compound & symmetry & method & volume [Å³ per atom] \\
\hline
LuYLa2O6 & Cm & MACE-MPA-0 (machine-learned potential) & 14.9 \\
CdMgSc6C2 & Fm-3m & vdW-DF-cx & 18.8 \\